First-principles data

We ran DFT (r2SCAN) on intermetallic NbAgAu3 in No. 8 and found that its mean bond length at the Au site for 12-fold coordination is 2.911 Å and its mean bond length at the Ag site for 12-fold coordination is 2.913 Å.

When intermetallic AgAu5Zn4 in No. 12 is calculated with DFT-PBEsol, the mean bond length at the Au site for 12-fold coordination is 2.843 Å and the mean bond length at the Ag site for 12-fold coordination is 2.808 Å.

We ran DFT (r2SCAN) on intermetallic Cu3AuAg in No. 15 and found that its mean bond length at the Au site for 12-fold coordination is 2.704 Å and its mean bond length at the Cu site for 12-fold coordination is 2.699 Å.